Within LC-ωPBE-D3(BJ)/SMD//B3LYP-D4 with no outer waters, the ligand-exchange equilibrium [WO3(OH)]⁻ + C6H8O7 ⇌ [WO2(C6H6O7)(OH)]⁻ + H2O in water (ligand, in any protonation state: citrate) (remark: not checked against measurements, and ωB97M-V/SMD's mean absolute error on binding constants is 8.1 log units) is found to have a log10 of the equilibrium constant at 25 °C of 9.5.

the ligand-exchange equilibrium [VO2(OH)2]⁻ + C2H5NO2 ⇌ [VO2(C2H4NO2)(OH)]⁻ + H2O in water (ligand, in any protonation state: glycinate) was studied in PBE0-D3(BJ)/SMD//B3LYP-D4 with no outer waters (remark: not checked against measurements, and ωB97M-V/SMD's mean absolute error on binding constants is 8.1 log units), where its log10 of the equilibrium constant at 25 °C equals 0.2.

the reaction of [TaO(OH)3(H2O)2] with C2H6O2 in water to give [Ta(C2H4O2)(OH)3(H2O)] and 2 H2O (ligand, in any protonation state: ethylene glycol) was studied in ωB97M-V/SMD//B3LYP-D4 with no outer waters (remark: not checked against measurements, and ωB97M-V/SMD's mean absolute error on binding constants is 8.1 log units), where its log10 of the equilibrium constant at 25 °C equals 4.9 and its standard Gibbs energy of reaction at 25 °C equals -27.9 kJ/mol.

the aqueous-phase ligand exchange between [Sb(OH)3] and C5H8O2 yielding [Sb(C5H7O2)(OH)2] + H2O (ligand, in any protonation state: acetylacetonate) was studied in DLPNO-CCSD(T)/CBS//B3LYP-D4 plus ωB97M-V/SMD solvation with no outer waters (remark: not checked against measurements, and ωB97M-V/SMD's mean absolute error on binding constants is 8.1 log units), where its log10 of the equilibrium constant at 25 °C equals -5.2.

Within LC-ωPBE-D3(BJ)/SMD//B3LYP-D4 with no outer waters, the aqueous-phase addition reaction [WO4]²⁻ + C3H4O4 → [WO2(C3H2O4)(OH)2]²⁻ (ligand, in any protonation state: malonate) (remark: not checked against measurements, and ωB97M-V/SMD's mean absolute error on binding constants is 8.1 log units) is found to have a log10 of the equilibrium constant at 25 °C of 9.0.

the aqueous-phase ligand exchange between [MoOF3(H2O)2] and HF yielding [MoOF3(HF)(H2O)] + H2O was studied in ωB97M-V/C-PCM//B3LYP-D4 with no outer waters (remark: not checked against measurements, and ωB97M-V/SMD's mean absolute error on binding constants is 8.1 log units), where its log10 of the equilibrium constant at 25 °C equals -6.0.

the ligand-exchange equilibrium [SbF4(OH)2]⁻ + HF ⇌ [SbF5(OH)]⁻ + H2O in water was studied in LC-ωPBE-D3(BJ)/SMD//B3LYP-D4 with no outer waters (remark: not checked against measurements, and ωB97M-V/SMD's mean absolute error on binding constants is 8.1 log units), where its log10 of the equilibrium constant at 25 °C equals 4.9.

the aqueous equilibrium [SiO(OH)3]⁻ + HF ⇌ [SiF(OH)4]⁻ was studied in ωB97M-V/SMD//B3LYP-D4 with 12 explicit outer waters plus a DLPNO-CCSD(T) correction found without them (remark: not checked against measurements, and ωB97M-V/SMD's mean absolute error on binding constants is 1.8 log units), where its log10 of the equilibrium constant at 25 °C equals 3.2.

the aqueous equilibrium [Hf(OH)6]²⁻ + C3H4O4 ⇌ [Hf(C3H2O4)(OH)4]²⁻ + 2 H2O (ligand, in any protonation state: malonate) was studied in DLPNO-CCSD(T)/CBS//B3LYP-D4 plus ωB97M-V/SMD solvation with no outer waters (remark: not checked against measurements, and ωB97M-V/SMD's mean absolute error on binding constants is 8.1 log units), where its log10 of the equilibrium constant at 25 °C equals 21.2.

Within PBE0-D3(BJ)/SMD//B3LYP-D4 with no outer waters, the reaction of [WO2(OH)2(H2O)2] with C2H2O4 in water to give [WO(C2O4)(OH)2(H2O)] and 2 H2O (ligand, in any protonation state: oxalate) (remark: not checked against measurements, and ωB97M-V/SMD's mean absolute error on binding constants is 8.1 log units) is found to have a log10 of the equilibrium constant at 25 °C of 5.2.

the reaction of [NbO(OH)3(H2O)2] with C2H8O7P2 in water to give [NbO(C2H6O7P2)(OH)(H2O)2] and 2 H2O (ligand, in any protonation state: 1-hydroxyethane-1,1-diphosphonate) was studied in ωB97M-V/C-PCM//B3LYP-D4 with no outer waters (remark: not checked against measurements, and ωB97M-V/SMD's mean absolute error on binding constants is 8.1 log units), where its log10 of the equilibrium constant at 25 °C equals 12.7.

the aqueous-phase ligand exchange between [Hf(HO2)(OH)3(H2O)2] and H2O2 yielding [Hf(HO2)2(OH)2(H2O)2] + H2O (ligand, in any protonation state: peroxide) was studied in PBE0-D3(BJ)/SMD//B3LYP-D4 with 12 explicit outer waters (remark: not checked against measurements, and ωB97M-V/SMD's mean absolute error on binding constants is 1.8 log units), where its log10 of the equilibrium constant at 25 °C equals 0.3.

the aqueous ligand exchange reaction [Hf(O2)(OH)4(H2O)]²⁻ + H2O2 → [Hf(HO2)(O2)(OH)3(H2O)]²⁻ + H2O (ligand, in any protonation state: peroxide) was studied in ωB97M-V/SMD//B3LYP-D4 with no outer waters (remark: not checked against measurements, and ωB97M-V/SMD's mean absolute error on binding constants is 8.1 log units), where its log10 of the equilibrium constant at 25 °C equals 2.3 and its standard Gibbs energy of reaction at 25 °C equals -12.9 kJ/mol.

Within ωB97M-V/SMD//B3LYP-D4 with 12 explicit outer waters, the displacement of 2 H2O from [Hf(OH)2(H2O)6]²⁺(aq) by C2H2O4(aq) to form [Hf(C2O4)(H2O)6]²⁺(aq) (ligand, in any protonation state: oxalate) (remark: not checked against measurements, and ωB97M-V/SMD's mean absolute error on binding constants is 1.8 log units) is found to have a log10 of the equilibrium constant at 25 °C of 12.9 and a standard Gibbs energy of reaction at 25 °C of -73.9 kJ/mol.

the displacement of 2 H2O from [Zr(OH)2(H2O)6]²⁺(aq) by NH2OH(aq) to form [Zr(NH2O)(OH)(H2O)5]²⁺(aq) (ligand, in any protonation state: hydroxylamine) was studied in r²SCAN-D4/SMD//B3LYP-D4 with 12 explicit outer waters (remark: not checked against measurements, and ωB97M-V/SMD's mean absolute error on binding constants is 1.8 log units), where its log10 of the equilibrium constant at 25 °C equals 7.2.

the aqueous-phase ligand exchange between [CrO2F(OH)] and HF yielding [CrO2F2] + H2O was studied in PBE0-D3(BJ)/SMD//B3LYP-D4 with no outer waters (remark: not checked against measurements, and ωB97M-V/SMD's mean absolute error on binding constants is 8.1 log units), where its log10 of the equilibrium constant at 25 °C equals -2.3.

the aqueous equilibrium [TaO(OH)3(H2O)2] + HF ⇌ [TaF(OH)4(H2O)] + H2O was studied in r²SCAN-D4/SMD//B3LYP-D4 with no outer waters (remark: not checked against measurements, and ωB97M-V/SMD's mean absolute error on binding constants is 8.1 log units), where its log10 of the equilibrium constant at 25 °C equals 11.5.

Within PBE0-D3(BJ)/SMD//B3LYP-D4 with 12 explicit outer waters, the aqueous equilibrium [SiO2(OH)2]²⁻ + C3H6O3 ⇌ [SiO(C3H4O3)(OH)2]²⁻ + H2O (ligand, in any protonation state: L-lactate) (remark: not checked against measurements, and ωB97M-V/SMD's mean absolute error on binding constants is 1.8 log units) is found to have a log10 of the equilibrium constant at 25 °C of 6.1.

Within r²SCAN-D4/SMD//B3LYP-D4 with no outer waters, the aqueous equilibrium [NbOF4(H2O)]⁻ + HF ⇌ [NbF5(OH)]⁻ + H2O (remark: not checked against measurements, and ωB97M-V/SMD's mean absolute error on binding constants is 8.1 log units) is found to have a log10 of the equilibrium constant at 25 °C of 4.3.

the aqueous equilibrium [MoO2F4]²⁻ + HF ⇌ [MoOF5(OH)]²⁻ was studied in PBE0-D3(BJ)/SMD//B3LYP-D4 with 12 explicit outer waters (remark: not checked against measurements, and ωB97M-V/SMD's mean absolute error on binding constants is 1.8 log units), where its log10 of the equilibrium constant at 25 °C equals -18.3.

the aqueous-phase ligand exchange between [Hf(OH)4(H2O)2] and H3PO4 yielding [Hf(HPO4)(OH)2(H2O)3] + H2O (ligand, in any protonation state: phosphate) was studied in ωB97M-V/SMD//B3LYP-D4 with no outer waters (remark: not checked against measurements, and ωB97M-V/SMD's mean absolute error on binding constants is 8.1 log units), where its log10 of the equilibrium constant at 25 °C equals 11.1 and its standard Gibbs energy of reaction at 25 °C equals -63.6 kJ/mol.

the aqueous-phase ligand exchange between [Hf(HPO4)(OH)2(H2O)3] and H3PO4 yielding [Hf(HPO4)(H2PO4)(OH)(H2O)3] + H2O (ligand, in any protonation state: phosphate) was studied in ωB97M-V/C-PCM//B3LYP-D4 with no outer waters (remark: not checked against measurements, and ωB97M-V/SMD's mean absolute error on binding constants is 8.1 log units), where its log10 of the equilibrium constant at 25 °C equals 10.1.

Within DLPNO-CCSD(T)/CBS//B3LYP-D4 plus ωB97M-V/SMD solvation with no outer waters and a literature proton hydration energy, the aqueous equilibrium [Hf(OH)4(H2O)2] + CH3O3S⁻ + H⁺ ⇌ [Hf(CH3O3S)(OH)3(H2O)2] + H2O (ligand, in any protonation state: methanesulfonate) (remark: not checked against measurements, and ωB97M-V/SMD's mean absolute error on binding constants is 8.1 log units) is found to have a log10 of the equilibrium constant at 25 °C of 7.1.

Within ωB97M-V/SMD//B3LYP-D4 with 12 explicit outer waters plus a DLPNO-CCSD(T) correction found without them, the ligand-exchange equilibrium [TeO(HO2)(OH)4]⁻ + H2O2 ⇌ [TeO(HO2)2(OH)3]⁻ + H2O in water (ligand, in any protonation state: peroxide) (remark: not checked against measurements, and ωB97M-V/SMD's mean absolute error on binding constants is 1.8 log units) is found to have a log10 of the equilibrium constant at 25 °C of 2.0.